Computed values

One impact of a neutral 25 eV H atom on rearranged amorphous Si3N4 with NH2 and NH groups (normally incident, aim offset 0.1 Å from the highest Si atom, line passing H (0.7 Å above the top) at 0.60 Å and N (at the top) at 0.66 Å, slab 0 K, depth origin at the host's highest atom, increasing downward, negative above) was studied in r2SCAN molecular dynamics (remark: one trajectory, not a mean; a learned potential made the glass), where its change in potential energy ΔU at t = 0.1 fs equals -0.01 eV, its change in potential energy ΔU at t = 1 fs equals -0.01 eV, its change in potential energy ΔU at t = 2 fs equals 0.06 eV, its change in potential energy ΔU at t = 2.9 fs equals 0.67 eV, its change in potential energy ΔU at t = 3.8 fs equals 3.46 eV and its change in potential energy ΔU at t = 4.8 fs equals 4.88 eV.

The recoil ejection of MoS from the surface of pristine Mo(110) after an uptake of 7.2 S atoms nm⁻² (outward-normal kick to the whole MoS group incl. shared ligands, 10 Mo-Mo, 1 Mo-S and 3 S-Mo bonds to the surface, Mo 1.72 Å below the highest atom, 0.84 nm² cell, 0 K, single trajectory at 11.58 eV recoil) was studied in r2SCAN molecular dynamics, where its change in potential energy ΔU at t = 134.19 fs equals 9.26 eV, its change in potential energy ΔU at t = 167.7 fs equals 9.40 eV, its change in potential energy ΔU at t = 205.92 fs equals 9.48 eV and its change in potential energy ΔU at t = 244.14 fs equals 9.94 eV.